Calculated properties

When NbWO$_{5}$ (niobium tungsten oxide) (P4/n) is calculated with HSE06, on the structure from r2SCAN+U, of the electrons alone, at long wavelengths, the birefringence is 0.487 and the real part of the refractive index is 2.340.